Task: estimate the SOGGA result for ordered SrSi₀.₅Ge₀.₅H₆ (R-3m) (-1.2% biaxial strain in the (0001) plane).
Answer: elastic strain energy 1.163 meV atom⁻¹ and mean biaxial stress (tension positive) -1.376 GPa